DFT results

- Al3N2As [P3m1], (11-20) surface, 8.2 Å film: DFT (PBEsol) electron affinity 4.1 eV